DFT results

Q: What does SevenNet-0+D3(BJ) (machine-learned potential) give for SrInAs [P3m1, no. 156]?
A: The energy of formation is -0.69 eV/atom.

Task: estimate the GGA-PBE result for TaNb7N8 [Fmm2] (remark: doubtful: it includes the strain energy of another functional's geometry).
Answer: energy of formation -1.16 eV/atom

Task: estimate the PET-MAD-S 1.6 (machine-learned potential) result for AlIn2GaAs2Bi2 [Pmm2, no. 25].
Answer: energy of formation -0.19 eV/atom

Q: What does r²SCAN give for BiGaS2Te [Imm2]?
A: The energy of formation is -0.36 eV/atom.

Task: estimate the GGA-PBE result for GeSi3O8 [C2/m, no. 12].
Answer: energy of formation -2.28 eV/atom

Q: What does MACE-MPA-0 (machine-learned potential) give for CsRbAgAuCl6 [F-43m, no. 216]?
A: The energy of formation is -1.14 eV/atom.

Task: estimate the GGA-PBE result for ScZnInC2 [P-4m2, no. 115].
Answer: energy of formation 0.49 eV/atom

Task: estimate the PET-OMAD-S (machine-learned potential) result for Nb3Ag [P2/m, no. 10].
Answer: energy of formation 0.16 eV/atom

Task: estimate the DFT-LDA result for NiPtAl3 [P3m1] (remark: doubtful: it includes the strain energy of another functional's geometry).
Answer: energy of formation -0.81 eV/atom

Q: What does GGA-PBEsol give for Hg2MgSTe2 [Imm2, no. 44]?
A: The energy of formation is -0.43 eV/atom.

Q: What does PET-OMAD-S (machine-learned potential) give for YScAl2N4 [Pmm2, no. 25]?
A: The energy of formation is -1.50 eV/atom.

Q: What does GGA-PBE give for iron orthovanadate [Cmmm, no. 65] (remark: not the ground state)?
A: The energy of formation is -1.78 eV/atom.
Measurements on FeVO4 (P-1) find a formation enthalpy of -277.72 kcal/mol (298 K).

Task: estimate the PET-OMat-S (machine-learned potential) result for Ti3Ru5RhAl3 [P4mm, no. 99].
Answer: energy of formation -0.77 eV/atom

Task: estimate the GGA-PBEsol result for stannous sulfide [Pnma, no. 62].
Answer: energy of formation -0.50 eV/atom
Measurements on SnS (Pnma) find a formation enthalpy of -100 kJ/mol, or -0.518 eV/atom (298 K).

Task: estimate the optB88-vdW result for Hg5SSe2Te2 [R3m, no. 160].
Answer: energy of formation -0.25 eV/atom

Task: estimate the MACE-MPA-0 (machine-learned potential) result for NaGaSe2 [I4/mcm, no. 140].
Answer: energy of formation -0.85 eV/atom